Computed values

ωB97X-D3(BJ) gives an intermediate of the gas-phase reaction MoO2Br2 + Si(OH)3(Si(OH)3) → MoO2(Si(OH)3)Br + SiBr(OH)3 (singlet, whose only reacting bonds are the old Si-Si and the new Si-Br, off the path; second reactant: a molecular model of an oxygen vacancy, which is an Si-Si bond; surface modeled: silica) a scissile Mo–Br bond distance of 5.02 Å, a Mo-Br MBO (bond broken on reaction) of 0.00, a length of the silicon–silicon bond that breaks during the reaction of 2.29 Å, a Mayer BO for the Si-Si bond that undergoes cleavage of 0.88, a Mo–Si distance (bond formed in the reaction) of 3.61 Å and a Mayer bond order of the Mo–Si bond formed in the reaction of 0.00.